Simulation summary

Compound	Case	Functional	Remark	Result
hydroxylated α-cristobalite SiO2(101) (single silanols, 4.9 OH/nm²)	band of the rock of CH3 bonded to N (the 3rd highest in wavenumber of 3 such; 2 modes per cell) at the reacting site before the step O-Hf(C5H5)(NMe2)(OH)* + H2O → O-Hf(C5H5)(OH)2* + HNMe2 (earlier: HfCp(NMe2)3 binds at O-H and loses NMe2 as HNMe2, then H2O replaces the grafted group's NMe2 with OH, releasing HNMe2), slab model with a cell area of 1.6 nm²	rev-vdW-DF2	such values missed their lab check in r2SCAN+rVV10	harmonic freq. (intensity-weighted avg.) 1046 cm-1
pristine RuO2(110)	ordered monolayer of the amine C12H27N (R-NH2 → RNH2*, R = dodecyl)	r²SCAN+rVV10 on rev-vdW-DF2 geometries	not checked against measurements; r2SCAN+rVV10's magnetism here may be an artefact; a small difference, which magnifies errors; at one density or more, not every molecule is bonded to the surface; at one density or more, without spin, though the layer may be magnetic	energy change per molecule added on taking the packing density from 3.40 to 5.10 per nm² (negative if energy is released) -1.0 eV